{"formula": "an α-In2Se3-type monolayer of In2Se3", "case": "at -2% biaxial strain, relaxed from a polar start, fourfold metal below and sixfold above", "xc": "DFT (r2SCAN)", "remark": "not checked against measurements", "VBM energy with the top-side vacuum level set to zero [eV]": -6.586, "E_C − E_vac,top [eV]": -5.334}
{"formula": "reaction NH3* → NH2* + H* on Ru(0001) precovered with 1.3 dmbd per nm²", "case": "1.59 nm² cell, dmbd: 2,3-dimethylbutadiene", "xc": "RPBE//rev-vdW-DF2", "remark": "not checked against measurements", "energy change of the surface reaction, each species adsorbed on its own [eV]": -0.05}
{"formula": "amorphous multicomponent oxide with In, Ga and Zn cations in a mole ratio of 5:1:6", "case": "O atom (bonded to 1 In and 3 Zn; 3.22 Å from the defect) at an O vacancy holding one H (charge +1; as H on metal; the missing O was bonded to 1 In, 1 Ga and 1 Zn; nearest metals Ga at 1.8 Å, In at 2.0 Å, Zn at 2.8 Å, In at 3.4 Å and Zn at 3.7 Å)", "xc": "HSE06 on r2SCAN geometries", "remark": "such values missed their lab check; a learned potential made the glass", "¹⁷O quadrupolar coupling constant C_Q [MHz]": -2.87}
{"formula": "diamond cubic Si", "case": "nearest-neighbor C_i–Zn_Si pair, charge -1, spin 1/2, about C2v symmetry, nucleus: C with 2 Si at 1.79 to 1.80 Å and 1 Zn at 1.94 Å, part of the defect and with the most spin", "xc": "DD-PBE0 on HSE06 geometries", "remark": "a lower, rearranged state exists", "isotropic ¹³C hyperfine coupling constant [MHz]": 44.7, "dipolar part of the ¹³C hyperfine interaction, (A∥ − A_iso)/2 [MHz]": 44.0, "N↑ − N↓ in the atom's Voronoi cell [electrons]": 0.510}
{"formula": "Mn in place of Al at the Σ = 3 (112) symmetric tilt grain boundary (tilt axis [1-10]) in L1_2 Al3Sc", "case": "one segregated atom for every 1.64 nm² of boundary", "xc": "RPBE", "remark": "not checked against measurements; the cut leaves faces that lie above the crystal's plain ones", "change in ideal work of separation per segregant atom, Rice-Wang thermodynamic model, segregant at its most favourable site on either fracture surface (negative if embrittling) [eV]": -0.51}
{"formula": "Mo", "sg": "Im-3m", "case": "(320) surface, unreconstructed, vicinal to (110)", "xc": "r2SCAN+rVV10 on rescaled PBEsol geometries", "remark": "not checked against measurements", "WF [eV]": 4.41, "experiment": "Mo (Im-3m): work function = 4.55 eV (zero-temperature intercept of linear fit in T)"}
{"formula": "β-Si3N4", "case": "interstitial Fe diffusion, path: the lowest for long-range travel along one line, charge 0", "xc": "hybrid DFT (HSE06)", "remark": "not checked against measurements", "activation barrier for hopping [eV]": 0.41, "activation volume for migration (positive when the barrier increases with pressure) [Å^3]": 1.5}
{"formula": "C-on-Si substitutional center near the interface of SiO2 with the polar basal planes of 4H-SiC", "case": "in 4H-SiC, 3.8 Å from C-face SiO2/4H-SiC(000-1) interface 2, site coordinated by 4 C", "xc": "hybrid DFT (HSE06)", "remark": "one site in one model", "total spin magnetic moment (q = 0) [μ_B]": 0.00, "closest-neighbor bond length of the C atom, to another C, charge state 0 [Å]": 1.651, "IAO atomic charge of C for the defect in charge state 0 [e]": 0.09}
{"formula": "a 4-atom Pt cluster on bare WC(0001), ending in W", "case": "unreacted with the surface", "xc": "DFT (PBEsol)", "remark": "the same calculation in r2SCAN+rVV10 missed its lab check; a larger cell may hold a lower, longer shape", "energy of the heaped or upright form less the flat-lying form [eV]": 1.64}
{"formula": "second intermediate in the aqueous cleavage of the Si-O bond of Si(OH)2F-OSi(OH)3 (a cluster model of SiO2) by H3PO4 with H3O⁺", "case": "3 further explicit waters, etchant at 1 mol/L, its parts already together, associative path; at this point: adduct", "xc": "B3LYP-D4/C-PCM", "distance between the central Si and the leaving O [Å]": 1.943}
{"formula": "amorphous InGaZnO4 of low density (5.24 g/cm³)", "case": "Ga atom (bonded to 4 O; 2.02 Å from the defect) at an O vacancy (charge +2; the missing O was bonded to 2 Ga and 1 Zn; nearest metals Ga at 1.8 Å, Ga at 2.0 Å, Zn at 2.3 Å, Zn at 3.0 Å and Zn at 3.7 Å)", "xc": "DFT (r2SCAN)", "remark": "such values missed their lab check; a learned potential made the glass; includes a lasting rearrangement of the glass", "⁷¹Ga NMR quadrupolar coupling parameter C_Q [MHz]": 23.1, "quadrupolar asymmetry parameter η_Q": 0.77}
{"formula": "[PbCl2(OH)]- in aqueous media", "case": "trigonal pyramidal, S = 0", "xc": "B3LYP-D4/C-PCM with no outer waters", "largest harmonic wavenumber [cm-1]": 3784}
{"formula": "gaseous WH3", "case": "name: tungsten trihydride", "xc": "binary-encounter-Bethe (BEB) theory on Hartree-Fock orbitals with an ωB97M-V threshold", "remark": "not checked against measurements; Hartree-Fock's electronic state may differ from DFT's", "peak value of the total electron ionisation cross-section Q_ion [Å²]": 7.04, "incident electron energy at maximum ionization cross section [eV]": 62}
{"formula": "the reaction CHCHCHCHCHCHO* + O* → CHCHCHCHCHCO* + OH* on Rh(111)", "xc": "harmonic transition-state theory on optB88-vdW//rev-vdW-DF2", "remark": "the same calculation in rev-vdW-DF2 missed its lab check on barriers", "log10 of the forward rate constant in s⁻¹ at 200 °C, per site at unit coverages": -1.2, "log10 of the forward rate constant in s⁻¹ at 300 °C, per site at unit coverages": 1.3, "log10 of the forward rate constant in s⁻¹ at 400 °C, per site at unit coverages": 3.1, "common logarithm of the rate constant of the back reaction in s⁻¹ per site, at 300 °C and unit coverages": 0.6}
{"formula": "superlattice of alternating rutile TiO2 and HfO2 layers in the (110) orientation", "case": "stress-free Pm phase, 3/1 periodicity in cation planes", "xc": "r2SCAN+rVV10", "remark": "not checked against measurements; the rutile cell can't hold a distortion that may lower it", "Hf effective coordination number": 6, "maximum Hf displacement from the ideal position [Å]": 0.01, "maximum O displacement from the ideal position [Å]": 0.11}
{"formula": "tetragonal polymorph of ZrO2 (P42/nmc) with 12.5% of its cation sites taken by In and 12.5% by Nb", "case": "0 GPa, Zr24In4Nb4O64 quasirandom supercell, single configuration", "xc": "DFT (LDA)", "remark": "not checked against measurements", "shortest lattice parameter of the pseudocubic cell [Å]": 5.030, "length of the middle pseudocubic axis [Å]": 5.035, "longest pseudocubic lattice parameter [Å]": 5.153}
{"formula": "bilayer of WSSe (Se-W-S from the bottom) on WSe2 with its upper layer shifted 7/12 of the cell's long diagonal from AbA AcA stacking", "case": "sites lettered from the bottom, anions in capitals, strained to a common lattice, AbA BaB is at 1/3", "xc": "r2SCAN+rVV10", "remark": "not checked against measurements", "total energy referenced to the AbA BaB-stacked structure [meV per unit cell]": 26.89, "interlayer separation measured between the facing planes of atoms [Å]": 3.442, "electrostatic potential jump from the vacuum below to the vacuum above [mV]": -697.4}
{"formula": "MgO", "sg": "Fm-3m", "case": "vacancy of Mg next to interstitial H, charge 0, spin 1/2, about C4v symmetry, nucleus: O with 5 Mg at 2.14 to 2.23 Å, with the most spin", "xc": "hybrid DFT (HSE06)", "remark": "HSE06, which gave the structure, may spread the hole too far", "principal component of A(¹⁷O) with the smallest absolute value [MHz]": 69.4, "intermediate-magnitude principal value of the ¹⁷O hyperfine tensor [MHz]": 69.4, "principal component of A(¹⁷O) with the largest absolute value [MHz]": -277, "A_iso^core(¹⁷O) [MHz]": 96.9}
{"formula": "one Cu atom on free-standing intact monolayer h-BN under 6% biaxial tension", "xc": "rev-vdW-DF2 on r2SCAN+rVV10 geometries", "remark": "not checked against measurements", "penetration barrier through the sheet from the landing site [eV]": 4.11}
{"formula": "Ir(NH2)⁺ formation from gaseous IrF(NH2)⁺ by neutral loss of F", "xc": "ωB97M-V//ωB97X-D3(BJ)", "remark": "not checked against measurements", "energy of dissociation at 0 K [eV]": 3.69}
{"formula": "a-InGaZnO (In:Ga:Zn = 2:1:3) with one O atom replaced by N", "case": "fourfold O site in the pristine host, with Ga at 1.87 Å and Zn at 1.97, 2.02 and 2.20 Å", "xc": "hybrid DFT (HSE06)", "remark": "a learned potential made the glass; not checked against measurements, and a related check on crystals missed; a single hole may be bound too weakly; one site in one model", "(+/0) thermodynamic transition level below the conduction band edge [eV]": 0.74, "(0/-) thermodynamic transition level below the conduction band edge [eV]": 0.78, "(+/0) thermodynamic transition level above the valence band edge [eV]": 1.49, "(0/-) thermodynamic transition level above the valence band edge [eV]": 1.45}
{"formula": "ordered Hf0.5Zr0.5O2", "sg": "Pc", "case": "nearest-neighbor N_O–N_O pair, polar orthorhombic phase, Hf and Zr in alternate (001) planes, charge +4, at a 4-fold site of O, C1 symmetry, local vibrational mode: the only one, mainly a stretch of N-N", "xc": "RPBE at r2SCAN's lattice", "remark": "its lab check passed, but had no case like this", "ν_harm [cm-1]": 2110}
{"formula": "bare Co(0001)", "case": "O atom (bonded to H and C) of intact adsorbed acetic acid, coverage 1.19 per nm²", "xc": "r2SCAN+rVV10", "O–H bond length [Å]": 1.00, "O–C bond length [Å]": 1.30, "z − z(top heavy atom of the adsorbate-free surface) [Å]": 3.1}
{"formula": "amorphous multicomponent oxide with In, Ga and Zn cations in a mole ratio of 3:1:2", "case": "O atom (bonded to 3 In and 1 Zn at 1.96 to 2.31 Å), non-defective cell, melt-quench realization 6", "xc": "DFT (r2SCAN)", "remark": "such values missed their lab check; a learned potential made the glass", "¹⁷O quadrupolar coupling constant C_Q [MHz]": 2.45, "quadrupolar asymmetry parameter η_Q": 0.61}